1. Ca3Zn2Sn4 (C2/m): r2SCAN meta-GGA minimum zinc–tin bond distance d_min 2.72 Å, minimum calcium–zinc bond distance d_min 3.16 Å, minimum calcium–tin bond distance d_min 3.22 Å
2. LiAgCuF6 (C2/c): r2SCAN meta-GGA minimum copper–fluorine bond distance d_min 1.86 Å, minimum lithium–fluorine bond distance d_min 1.93 Å, minimum silver–fluorine bond distance d_min 2.10 Å
3. BaAs3 (C2/m): r2SCAN+rVV10 shortest As–As bond length 2.45 Å, minimum barium–arsenic bond distance d_min 3.26 Å
4. RbTlCl2 (P4/mmm): r2SCAN+rVV10 minimum rubidium–chlorine bond distance d_min 3.32 Å, minimum thallium–chlorine bond distance d_min 3.32 Å
5. C6H16BrN (P2_1): r2SCAN+rVV10 minimum hydrogen–nitrogen bond distance d_min 1.04 Å, minimum carbon–hydrogen bond distance d_min 1.09 Å, minimum hydrogen–bromine bond distance d_min 2.26 Å
6. CaCu9Sn2 (P4/mbm): r2SCAN meta-GGA shortest Cu–Cu bond length 2.40 Å, minimum copper–tin bond distance d_min 2.66 Å, minimum calcium–copper bond distance d_min 3.09 Å
7. C24H22CoN8O4S2 (P-1): r2SCAN+rVV10 minimum carbon–sulfur bond distance d_min 1.63 Å, minimum cobalt–nitrogen bond distance d_min 2.06 Å
8. Ca2RhO4 (Cmmm): r2SCAN meta-GGA minimum rhodium–oxygen bond distance d_min 2.03 Å, minimum calcium–oxygen bond distance d_min 2.32 Å